Computed values

Q: What does HSE06 on r2SCAN geometries give for an O atom (bonded to 2 In and 2 Zn; 3.45 Å from the defect) at an O vacancy (charge 0; the missing O was bonded to 1 In, 1 Ga and 1 Zn; nearest metals In at 1.6 Å, Ga at 1.7 Å, Zn at 1.8 Å, In at 3.7 Å and Zn at 4.0 Å) in amorphous InGaZnO4 of low density (4.75 g/cm³) (remark: such values missed their lab check; a learned potential made the glass)?
A: The quadrupole coupling C_Q of ¹⁷O is 2.06 MHz.